P$\bar{3}$m1 CaZn$_2$As$_2$ (0001) deposited on P$\bar{3}$m1 SrZn$_2$As$_2$ (0001) by r²SCAN+rVV10 with HSE06 band edges → barrier height for holes going from CaZn$_2$As$_2$ to SrZn$_2$As$_2$ 0.118 eV, barrier height for electrons going from SrZn$_2$As$_2$ to CaZn$_2$As$_2$ 0.244 eV
Li$_3$PO$_4$ (110) (lithiophosphate type) covered by Pt (111) by r²SCAN+rVV10 → interface distance d$_{int}$ 2.32 Å
P2$_1$2$_1$2$_1$ BaGeO$_3$ (001) with an Im$\bar{3}$m Ta (100) overlayer by r²SCAN+rVV10 → d$_{min}$ (film–substrate) 2.06 Å, interfacial dipole 2.67 eV
Fm$\bar{3}$m TbN (100) covered by Pm$\bar{3}$m Cu$_3$Au (100) by r²SCAN+rVV10 with HSE06 band edges (remark: this method failed a lab check: a barrier's change between two metals on one substrate; 4f levels left out) → φ$_{Bn}$ -0.239 eV, φ$_{Bp}$ 0.968 eV
Fm-3m Al(111) on P21/c Mg3P2O8(011) by r²SCAN+rVV10 (remark: this method failed a lab check: work of separation) → work per unit area to separate the interface into two free surfaces 0.472 J/m2
P$\bar{3}$m1 PtS$_2$ (0001) with a P6$_3$/mmc Mg (0001) overlayer by r²SCAN+rVV10 (remark: this method failed a lab check: work of separation) → work per unit area to separate the interface into two free surfaces 0.828 J/m2
R3m InSe (0001) deposited on R$\bar{3}$m NaHoS$_2$ (0001) by r²SCAN+rVV10 with HSE06 band edges (remark: 4f levels left out) → barrier height for holes going from InSe to NaHoS$_2$ -1.18 eV, barrier height for electrons going from NaHoS$_2$ to InSe -3.16 eV
P2/c ZnWO$_4$ (110) deposited on P3$_1$21 Te (10$\bar{1}$0) by r²SCAN+rVV10 with HSE06 band edges → barrier height for holes going from ZnWO$_4$ to Te -3.17 eV, barrier height for electrons going from Te to ZnWO$_4$ 0.767 eV
WTeSe/ZrSSe heterobilayer by HSE06 with r²SCAN's spin-orbit shift → calculated band gap of ZrSSe 1.38 eV, calculated band gap of WTeSe 1.49 eV
Fm$\bar{3}$m Cs$_2$GeF$_6$ (111) with an Im$\bar{3}$m K (111) overlayer, fit 2 by r²SCAN+rVV10 (remark: this method failed a lab check: work of separation) → work per unit area to separate the interface into two free surfaces 0.148 J/m2
monoclinic Ca$_2$YNbO$_6$ (space group P2$_1$/c) by r2SCAN → ρ$_{calc}$ 4.55 g cm⁻³, energy above the convex hull of competing phases 10 meV/atom, cohesive energy 6.57 eV atom⁻¹
LaTiGe3 (space group P63/mmc), (10-10) surface by r2SCAN → WF 4.09 eV